{"compound": "ordered AlAs0.2Sb0.8", "space_group": "R3m, no. 160", "system": "+3% uniaxial strain along [1-100]", "method": "rMGGAC", "computed minimum direct energy gap [eV]": 1.282}